Calculated properties

pristine RuAl(110), surface Ru atom (bonded to 6 Al and 4 Ru, and to Cl and W of the adsorbate; 0.2 Å above the adsorbate-free surface's top heavy atom; one of 2 alike) beside reacted WOCl4 (split into Cl3OW (on Al and Ru) and Cl (on Al and Ru)), θ = 1.00 nm⁻²
functional: PBEsol ΔSCF on r2SCAN+rVV10 geometries
remark: its lab check passed, but had no case like this; its calibration, in a metal, may not carry over; other products may be lower
Fermi-referenced Ru 3d5/2 XPS binding energy calibrated to a single measured peak: 279.16 eV

bare Ru(0001), surface Ru atom (bonded to 9 Ru, and to 2 O of the adsorbate; 0.1 Å above the adsorbate-free surface's top heavy atom; one of 2 alike) beside intact adsorbed RuO4, coverage 0.99 per nm²
functional: RPBE ΔSCF on r2SCAN+rVV10 geometries
remark: its lab check passed, but had no case like this; partly dissociated, with a bond stretched by over 18%; at best metastable, as a reacted form is lower
Fermi-referenced Ru 3d5/2 XPS binding energy calibrated to a single measured peak: 280.22 eV
Ru 3d5/2 binding energy shift relative to the substrate peak: 0.23 eV